Calculated properties

[r2SCAN meta-GGA] Mn₃Co (space group #225), copper replacing manganese (next to 8 Mn), 1 out of 24: density of electronic states g(E) within roughly 0.4 eV on either side of the Fermi level = 0.832 states/eV per atom, spin polarization near the Fermi level = -2.30 %, net spin magnetisation per cell = 91.45 Bohr magnetons, largest on-site spin moment = 3.592 Bohr magnetons
[BEEF-vdW] PuBi (space group Fm-3m), W substituting for Pu, 1 in 16: density of electronic states g(E) within roughly 0.4 eV on either side of the Fermi level = 2.875 states/eV per atom, spin polarization near the Fermi level = 90.29 %, largest on-site spin moment = 5.281 Bohr magnetons
[HSE06 hybrid DFT] Ag3BiSe4 (space group Pmn21): density of electronic states g(E) within roughly 0.4 eV on either side of the Fermi level = 0.219 states/eV per atom
[r2SCAN+SOC] HfRuCoAl (space group F-43m), Ga substituting for Al, 1 in 8: density of electronic states g(E) within roughly 0.4 eV on either side of the Fermi level = 0.165 states/eV per atom
[WC] Ag₅ZnIn (space group #123): density of electronic states g(E) within roughly 0.4 eV on either side of the Fermi level = 0.334 states/eV per atom
[r2SCAN+rVV10] Sc₁₀In₃Te₃ (space group #189), neutral scandium-on-indium antisite defect, 32 atoms/cell: density of electronic states g(E) within roughly 0.4 eV on either side of the Fermi level = 0.861 states/eV per atom
[DFT (PBEsol)] PdIn2 (space group I4/mcm), neutral In-on-Pd antisite, 24-atom cell: density of electronic states g(E) within roughly 0.4 eV on either side of the Fermi level = 0.406 states/eV per atom
[v2-sregTM] D024 TiPd₃ (space group #194): density of electronic states g(E) within roughly 0.4 eV on either side of the Fermi level = 0.476 states/eV per atom
[r2SCAN-L] Ni₃In (space group #221), ruthenium replacing indium, 1 out of 8: density of electronic states g(E) within roughly 0.4 eV on either side of the Fermi level = 0.975 states/eV per atom, spin polarization near the Fermi level = -20.68 %, net spin magnetisation per cell = 5.643 Bohr magnetons, largest on-site spin moment = 0.709 Bohr magnetons
[HSE06 hybrid DFT] Sc₅N₄ (space group #166): density of electronic states g(E) within roughly 0.4 eV on either side of the Fermi level = 0.300 states/eV per atom
[rev-vdW-DF2] Cr3Si-type Mo₃Pt: density of electronic states g(E) within roughly 0.4 eV on either side of the Fermi level = 0.978 states/eV per atom
[DFT (PBEsol)] Zr₈Ni₂AlGa (space group #89): density of electronic states g(E) within roughly 0.4 eV on either side of the Fermi level = 1.254 states/eV per atom, maximum zone-centre phonon frequency ω_max of the modelled cell = 342.6 cm⁻¹, ΔE_mix vs. P4/mcc Zr₄NiAl and P4/mcc Zr₄NiGa = -1.874 meV atom⁻¹
[DFT-LDA] La₄SbSe₃ (space group #47), chlorine replacing selenium (site 2 of 2), 1 out of 12: density of electronic states g(E) within roughly 0.4 eV on either side of the Fermi level = 0.523 states/eV per atom
[DFT (PBEsol)] Y₃SeS₂ (space group #164), scandium replacing yttrium (next to 6 S), 1 out of 12: density of electronic states g(E) within roughly 0.4 eV on either side of the Fermi level = 0.472 states/eV per atom
[HISS] Ti₃MoSi₄ (space group #36), neutral boron interstitial, 32 atoms/cell: density of electronic states g(E) within roughly 0.4 eV on either side of the Fermi level = 0.406 states/eV per atom
[HISS] SrPd₂Al (space group #166), calcium replacing strontium, 1 out of 8: density of electronic states g(E) within roughly 0.4 eV on either side of the Fermi level = 0.362 states/eV per atom
[HISS] Au₇AgIn₆Sn₂ (space group #25), neutral gold monovacancy (site 2 of 5), 32 atoms/cell: density of electronic states g(E) within roughly 0.4 eV on either side of the Fermi level = 0.275 states/eV per atom
[DFT (PBEsol)] HfPt8 (space group C2/m): density of electronic states g(E) within roughly 0.4 eV on either side of the Fermi level = 0.841 states/eV per atom
[MS-B86bl] Mg₃Sc₂Au₂Zn (space group #115), gallium replacing zinc, 1 out of 4: density of electronic states g(E) within roughly 0.4 eV on either side of the Fermi level = 0.453 states/eV per atom
[BEEF-vdW] Au6In2Sn (space group C2/m), neutral In vacancy, 27-atom cell: density of electronic states g(E) within roughly 0.4 eV on either side of the Fermi level = 0.316 states/eV per atom
[r2SCAN meta-GGA] YbBi₂O₄I (space group #123): density of electronic states g(E) within roughly 0.4 eV on either side of the Fermi level = 0.443 states/eV per atom
[r2SCAN meta-GGA] NbFeNiGa (space group F-43m): density of electronic states g(E) within roughly 0.4 eV on either side of the Fermi level = 0.383 states/eV per atom, spin polarization near the Fermi level = 17.97 %, largest on-site spin moment = 1.518 Bohr magnetons
[DFT (PBEsol)] MoAs2 (space group C2/m), Al substituting for Mo, 1 in 12: density of electronic states g(E) within roughly 0.4 eV on either side of the Fermi level = 0.406 states/eV per atom
[mBEEF] ZrMn₂Pd₉ (space group #123): density of electronic states g(E) within roughly 0.4 eV on either side of the Fermi level = 0.650 states/eV per atom, spin polarization near the Fermi level = -5.59 %, largest on-site spin moment = 4.165 Bohr magnetons